ceria (ceric oxide) (Fm-3m), (111) face, 6.2 Å thick layer by PW91 (remark: doubtful: it includes the strain energy of another functional's geometry) → surface energy σ 0.6 J/m²; vs lab value: CeO2 (Fm-3m): mean surface energy = 0.86 J/m² (surface enthalpy, hydrated surface, averaged over facets, calorimetry on nanoparticles)
PdNiSi2 (P21/m) by rev-vdW-DF2 (remark: doubtful: it includes the strain energy of another functional's geometry) → ΔE_f -0.5 eV/atom
ordered W0.25Mo0.75S1.5Se0.5 (Pmm2), bismuth on the selenium site, substitution level 1/4 by r²SCAN+D3(BJ) → substitution energy E_sub 2.3 eV
TiMoS3Se (P3m1), neutral interstitial hydrogen atom, 24-atom cell, μ_i = μ_i(pure element) by rSCAN (remark: doubtful: it includes the strain energy of another functional's geometry) → formation energy E_f 0.2 eV